Computed values

1. L12 Au3Ag, Mg_Ag defect, 1/8 substitution: DFT-r2SCAN density of electronic states g(E) within roughly 0.4 eV on either side of the Fermi level 0.282 states/eV per atom